DFT results

Calculations on orthorhombic Y3CoO6 (110) in Cmc2_1, no. 36 with band alignment (HSE06, as a correction to r²SCAN+rVV10) yield a lowest carrier injection barrier from CdTe calculated with the HSE06 hybrid functional of 0.21 eV, a HSE06 valence band offset (hole barrier) from CdTe at the most stable surface of 0.21 eV and a HSE06 CBO vs. CdTe at the lowest-energy facet of 1.53 eV.
With band alignment (HSE06, as a correction to r²SCAN+rVV10), we obtain for the (11-20) surface of rhombohedral Sr3WO6 (tristrontium tungstate) in R-3, no. 148 (remark: from the mean of two faces 0.7 eV apart; about 0.3 eV less on a face of like energy) a lowest carrier injection barrier from CdTe calculated with the HSE06 hybrid functional of -0.24 eV and a HSE06 valence band offset (hole barrier) from CdTe at the most stable surface of -0.24 eV.
Calculations on orthorhombic MgSiAsP (110) in I2_12_12_1, no. 24 with band alignment (HSE06, as a correction to r²SCAN+rVV10) yield a lowest carrier injection barrier from CdTe calculated with the HSE06 hybrid functional of -0.05 eV, a HSE06 valence band offset (hole barrier) from CdTe at the most stable surface of -0.05 eV and a HSE06 CBO vs. CdTe at the lowest-energy facet of 0.33 eV.
Calculations on ilmenite-type cadmium metatitanate (0001) with band alignment (HSE06, as a correction to r²SCAN+rVV10) (remark: about 0.3 eV more on a face of like energy) yield a lowest carrier injection barrier from CdTe calculated with the HSE06 hybrid functional of 0.88 eV.